First-principles data

We ran PBE+D3(BJ) on Ga6In6S2Se9Te (space group #157) (+2.4% biaxial strain in the (0001) plane) and found that its ΔE vs. the undeformed cell is 7.915 meV per atom and its average in-plane stress (tensile positive) is 1.965 GPa.
We ran PBE on In2GaSb3 (space group Imm2) (+0.8% uniaxial strain along [010]) and found that its ΔE vs. the undeformed cell is 0.392 meV per atom and its applied uniaxial stress (σ > 0 for tension) is 0.458 GPa.